We ran BEEF-vdW on NiMn7N2 [P4/mmm] (remark: doubtful) and found that its electronic density of states near the Fermi level (within about 0.2 eV) is 0.876 states/eV per atom, its spin polarisation near the Fermi level is -27.33 % and its largest single-site spin moment (m_max) is 3.010 μ_B.

When Sn4Se3S [C2] is calculated with PET-OMat-S (machine-learned potential), the volume is 27.5 Å³ per atom.

We ran MACE-MPA-0 (machine-learned potential) on BePb4S5 [R-3m] and found that its C11 is -368.1 GPa, its C12 is 482.9 GPa, its C13 is 49.30 GPa, its C33 is 94.38 GPa and its C44 is -58.23 GPa.

When AlGa7TeSe7 [P3m1] (uniaxially strained by -0.5% along [1-100]) is calculated with HSE06+D3, the computed lowest direct bandgap is 1.527 eV, the E(ε) − E(0) is -0.235 meV atom⁻¹ and the longitudinal stress in uniaxial tension (+) or compression (−) is -0.506 GPa.